First-principles data

With GW (G0W0 from LDA), we obtain for Na2O in Fm-3m (+1.6% biaxial strain in the (110) plane) a calculated E_g^dir of 3.887 eV. With DFT (r2SCAN), we obtain for a sheet of HgCl₂ a VBM depth below vacuum of 8.01 eV. With DFT (r2SCAN), we obtain for a sheet of NbWS₂Se₂ a density of states within about 0.2 eV of the Fermi energy of 0.385 states/eV per atom. With hybrid DFT (HSE06), we obtain for a sheet of WPI (keeping the WPBr lattice) (remark: doubtful: the step to a band edge, which was taken from another method's bands, may not hold here) a calculated E_g^dir of 0.706 eV. Calculations on KBiTi₂O₆ in #123 (2.5 GPa) with DFT (PBEsol) yield an a-axis length of 3.877 Å, a unit cell dimension c of 7.727 Å, a D_calc of 6.289 g/cc, an average nearest-neighbour interatomic distance of 2.082 Å, a d_min(K–first shell) of 2.741 Å and a maximum first-shell K–neighbour separation r_max of 2.855 Å. In the lab, K0.5Bi0.5TiO3 (alloy, tetragonal, P4mm) at ambient pressure shows a density of 5.77 g/cm³ (ceramic, 298 K, X-ray density, powder XRD Rietveld). With PW91, we obtain for AsAlO3 in R3m (at 1.5 GPa) a direction-averaged hole mass m_h (harmonic mean) of 1.443 m_0. With PET-OMat-S (machine-learned potential), we obtain for CoZnSiO4 in Imma a B_0 of 167 GPa. Calculations on SiSI₂ in #12 with rev-vdW-DF2 yield a heat of formation of -0.20 eV/atom.